Computed values

formula & space group & case & theory & remark & result \\
\hline
cubic Y$_2$O$_3$ & - & yttrium-site copper (Cu$_\text{Y}$), on the Y site with 6 O neighbours at a mean 2.28 Å, net spin 2 μB at charge 0 and 1 μB at charge -1, in a metastable form at charge 0 & HISS & such values missed their lab check & spectral width of the emission at T = 0 K (e⁻ capture, initial q = 0) 0.56 eV \\
α-Al$_2$O$_3$ & - & aluminum-site manganese (Mn$_\text{Al}$), net spin 4 μB at charge 0 and 5 μB at charge -1 & HISS & such values missed their lab check & spectral width of the emission at T = 0 K (e⁻ capture, initial q = 0) 0.83 eV \\
GaN & - & calcium–boron complex (Ca$_\text{Ga}$–B$_\text{Ga}$), net spin 2 μB at charge +1 and 1 μB at charge 0 & HISS & the same atoms are lower as another defect; such values missed their lab check & spectral width of the emission at T = 0 K (e⁻ capture, initial q = +1) 0.44 eV \\
monoclinic ZrO$_2$ & - & carbon interstitial (C$_\text{i}$), net spin 0 μB at charge +4 and 1 μB at charge +3, in a metastable form at charge +3 & HISS & one charge is never the lowest (negative U); the host also self-traps holes; such values missed their lab check & PL FWHM (0 K, hole capture, initial charge +3) 0.83 eV \\
Si & - & antimony–antimony complex (Sb$_\text{Si}$–Sb$_\text{Si}$), net spin 0 μB at charge +2 and 1 μB at charge +1 & HISS & the pair isn't bound at some charges; depends on the cell's size; such values missed their lab check & spectral width of the emission at T = 0 K (e⁻ capture, initial q = +2) 0.04 eV; PL FWHM (0 K, hole capture, initial charge +1) 0.05 eV \\
rutile SnO$_2$ & - & tin-site zinc (Zn$_\text{Sn}$), net spin 1 μB at charge -1 and 0 μB at charge -2 & HISS & such values missed their lab check & spectral width of the emission at T = 0 K (e⁻ capture, initial q = -1) 0.54 eV \\
β-Ga2O3 & C2/m & Hf on Ga's site next to a vacancy of Ga, on the Ga site with 4 O neighbours at a mean 1.84 Å and the Ga site with 4 O neighbours at a mean 1.84 Å, net spin 1 μB at charge -1 and 0 μB at charge -2, in a metastable form at charge -2 & HISS & it has rearranged away from the named sites; one charge is never the lowest (negative U); the host also self-traps holes; such values missed their lab check & PL FWHM (0 K, hole capture, initial charge -2) 0.59 eV \\
hexagonal La2O3 & P-3m1 & N on O's site, net spin 0 μB at charge +7 and 1 μB at charge +6, in a metastable form at charge +7 & HSE06 & it has rearranged away from the named sites; a lower electronic state was found; one charge is never the lowest (negative U); an unsure charge correction; one charge would lose its carrier to a band; such values missed their lab check & spectral width of the emission at T = 0 K (e⁻ capture, initial q = +7) 0.51 eV \\
alpha-quartz SiO$_2$ & P3$_2$21, #154 & fluorine–aluminum complex (F$_\text{i}$–Al$_\text{Si}$), net spin 1 μB at charge -1 and 0 μB at charge -2 & HSE06 & it has rearranged away from the named sites; the pair isn't bound at some charges; such values missed their lab check & spectral width of the emission at T = 0 K (e⁻ capture, initial q = -1) 0.86 eV; PL FWHM (0 K, hole capture, initial charge -2) 0.60 eV \\
GaAs & - & iron interstitial (Fe$_\text{i}$), net spin 4 μB at charge +2 and 3 μB at charge +1, in a metastable form at charge +1 & HISS & such values missed their lab check & spectral width of the emission at T = 0 K (e⁻ capture, initial q = +2) 0.13 eV; PL FWHM (0 K, hole capture, initial charge +1) 0.12 eV \\
3C-SiC & - & silicon-site molybdenum (Mo$_\text{Si}$), net spin 0 μB at charge +2 and 1 μB at charge +1 & HSE06 & such values missed their lab check & spectral width of the emission at T = 0 K (e⁻ capture, initial q = +2) 0.40 eV \\
rutile (TiO$_2$) & - & titanium-site ruthenium (Ru$_\text{Ti}$), net spin 3 μB at charge +1 and 2 μB at charge 0, in a metastable form at charge +1 & HISS & depends on the cell's size; such values missed their lab check & spectral width of the emission at T = 0 K (e⁻ capture, initial q = +1) 0.60 eV \\
C & Fd-3m & Mn on C's site, net spin 2 μB at charge +1 and 1 μB at charge 0 & r2SCAN & such values missed their lab check & spectral width of the emission at T = 0 K (e⁻ capture, initial q = +1) 0.19 eV; PL FWHM (0 K, hole capture, initial charge 0) 0.18 eV \\
o-HfO$_2$ & Pca2$_1$, #29 & oxygen-site carbon (C$_\text{O}$), on the O site with 4 Hf neighbours at a mean 2.18 Å, net spin 0 μB at charge +6 and 1 μB at charge +5, in a metastable form at charge +5 & HISS & it has rearranged away from the named sites; one charge is never the lowest (negative U); an unsure charge correction; a lower structure may be missing; such values missed their lab check & spectral width of the emission at T = 0 K (e⁻ capture, initial q = +6) 0.47 eV; PL FWHM (0 K, hole capture, initial charge +5) 0.56 eV \\
bixbyite In2O3 & Ia-3 & Rh on In's site, on the In site with 6 O neighbours at a mean 2.18 Å, net spin 1 μB at charge +1 and 0 μB at charge 0 & DD-r2SCAN & such values missed their lab check & spectral width of the emission at T = 0 K (e⁻ capture, initial q = +1) 0.48 eV \\
ZrHfO$_4$ & Pc, #7 & hafnium-site strontium (Sr$_\text{Hf}$), net spin 1 μB at charge +1 and 0 μB at charge 0 & HISS & the same atoms are lower as another defect; such values missed their lab check & spectral width of the emission at T = 0 K (e⁻ capture, initial q = +1) 0.61 eV \\